Calculated properties

H$_4$MgMnO$_4$, atomically thin sheet
functional: PBEsol
remark: not the ground state; doubtful: the cell and its end members may not have kept one structure
energy of mixing from H2MgO2 and H2MnO2 as such sheets: 0.897 meV/atom